When triclinic AgAlSiTe3Se (P1) is calculated with LDA, the volume is 27.1 Å³ per atom.
We ran HSE06 on Li4IrCu (I422) and found that its volume is 15.5 Å³ per atom.
When trigonal NbSi5C4Ge2 (P3m1) is calculated with PBEsol, the volume is 13.4 Å³ per atom.
We ran r2SCAN+D3(BJ) on monoclinic SO3 (P21/c) (+4.5% shear, axes [001] and [010]) and found that its ΔE vs. the undeformed cell is 0.697 meV atom⁻¹ and its shear stress σs is 0.387 GPa.